{"compound": "Cd2SnPbGe2P2As2", "space_group": "P1", "system": "+1.6% biaxial strain in the (100) plane", "method": "PBEsol", "electronic density of states near the Fermi level (within about 0.2 eV) [states/eV per atom]": 0.146, "strain energy per atom [meV atom⁻¹]": 3.176, "mean biaxial stress (tension positive) [GPa]": 1.275}
{"compound": "CaO4", "space_group": "P2/m", "method": "LDA", "heat of formation [eV/atom]": -1.37}
{"compound": "NbVF6", "space_group": "I4/mmm", "system": "+1% uniaxial strain along [110]", "method": "PBEsol", "unit-cell parameter a [Å]": 5.669, "c lattice constant [Å]": 7.909, "ρ [g/cc]": 3.369, "mean distance to the closest neighbouring atom [Å]": 1.985, "min. Nb–1NN distance [Å]": 1.983, "maximum distance from Nb to its first-shell neighbors [Å]": 2.021}
{"compound": "Zn3AsBrCl2", "space_group": "Pm", "method": "WC", "hole conductivity effective mass (directional harmonic mean) [m0]": 0.283, "alloy formation enthalpy from the Pm parent compounds Zn3AsCl3 and Zn3AsBr3 [meV atom⁻¹]": 7.220}
{"compound": "AgCuGe2N2O2", "space_group": "Pm", "method": "RS-DDH", "computed E_gap [eV]": 2.55}
{"compound": "TaSb2", "space_group": "P4/nmm", "method": "PET-OMAD-S (machine-learned potential)", "mean atomic volume [Å^3/atom]": 22.2}
{"compound": "MgZnO2", "space_group": "Pmmn", "method": "LDA", "computed E_gap [eV]": 2.63, "lab value": "Mg0.5Zn0.5O (alloy): band gap 4.5 eV (film, metastable solid solution)"}
{"compound": "W2RuN", "space_group": "P-6m2", "method": "r2SCAN", "ρab (phonon-limited, 300 K) [μΩ cm]": 30.20, "e-ph resistivity at 300 K (I ∥ c) [μΩ cm]": 38.53, "λ": 0.721, "electronic MFP λe (T = 300 K) [nm]": 3.760}